DFT results

| formula | space group | method | heat of formation [eV atom⁻¹] |
|---|---|---|---|
| Ti2CS | P63/mmc | vdW-DF-cx | -1.4 |